First-principles data

fluorite-type lutetium dihydride, biaxially strained by +1.5% in the (001) plane | PET-MAD-S 1.6 (machine-learned potential) | strain energy Es: 3.103 meV per atom | ⟨σ∥⟩ (tension positive): 3.172 GPa
GeSiC2 in P-4m2, no. 115, +1% strain applied along the [001] axis | PET-MAD-S 1.6 (machine-learned potential) | strain energy Es: 1.025 meV per atom | axial stress under uniaxial loading (tensile positive): 2.918 GPa
ceria (cerium dioxide), biaxially strained by +2% in the (001) plane | SevenNet-0 (machine-learned potential) | strain energy Es: 11.30 meV per atom | ⟨σ∥⟩ (tension positive): 6.635 GPa
gallium(III) nitride (GaN), biaxially strained by -0.75% in the (0001) plane | DFT-LDA | strain energy Es: 1.750 meV per atom | ⟨σ∥⟩ (tension positive): -3.381 GPa
GeSi3 in Fmm2, no. 42, -1% strain applied along the [100] axis | PET-OMat-S (machine-learned potential) | strain energy Es: 0.975 meV per atom | axial stress under uniaxial loading (tensile positive): -1.431 GPa
Zn2SSe in P-4m2, +4.5% biaxial strain in the (001) plane, other dimensions held | DFT-LDA | strain energy Es: 39.71 meV per atom | ⟨σ∥⟩ (tension positive): 6.340 GPa
α-quartz silicon dioxide in P3121, no. 152, under biaxial strain of +1% in the (0001) plane, other dimensions fixed | Tersoff (force field) | strain energy Es: 1.344 meV per atom | ⟨σ∥⟩ (tension positive): 1.596 GPa
MgZnO2 in P3m1, +1.5% biaxial strain in the (0001) plane, other dimensions held | MACE-MPA-0 (machine-learned potential) | strain energy Es: 4.916 meV per atom | ⟨σ∥⟩ (tension positive): 4.099 GPa